First-principles data

crystal & system & theory & remark & result \\
\hline
amorphous MoO3 with 4.1 OH per nm² (a model of molybdenum's native oxide), carrying the product of O-H* + Mo(NtBu)2(NMe2)2 → O-Mo(NtBu)2(NMe2)* + HNMe2 & reaction Mo(NtBu)2(NMe2)* + H2 → MoH(NtBu)2* + HNMe2, in-plane cell area 1.46 nm² & rev-vdW-DF2//r²SCAN+rVV10 & not checked against measurements; one patch of a glass that a learned potential made & ΔE$_r$ for non-interacting reactants going to non-interacting products 1.03 eV \\
a-HfO$_2$ slab with 6.7 surface OH per nm² & reaction [C8H17S]* + HfCp(NMe2)3 → NMe2* + [C8H17S]Hf(C5H5)(NMe2)2 (HfCp(NMe2)3 = (cyclopentadienyl)tris(dimethylamido)hafnium) at a full inhibitor layer of 1-octanethiol (bound by OctSH + OH* → C8H17S* + H2O; 4.2 per nm²), less one molecule per cell,, in-plane cell area 1.19 nm² & r²SCAN+rVV10 & not checked against measurements; one patch of a glass that a learned potential made & reaction energy before product desorption, relative to the separated reactants -0.46 eV \\